Computed values

AlSrSi₅O₂N₇ (P1); DFT-r2SCAN; formation enthalpy: -1.7 eV per atom
Fe₂Ba₂LiN₃ (C2/c); DFT-r2SCAN; modulus of elasticity in shear: 32 GPa; elastic modulus: 82 GPa
Sc₂BaSi₃O₁₀ (P2₁/m); diffusion Monte Carlo on cohesion (with LDA's fixed nodes); E_coh (DMC): 6.672 eV per atom
GaAuO₂ (R3̄m); DFT-HSE06; computed band gap: 1.0 eV